* Si2CN4 (Aea2), -1% uniaxial strain along [010]: DD-RSH-CAM theoretical band gap 7.40 eV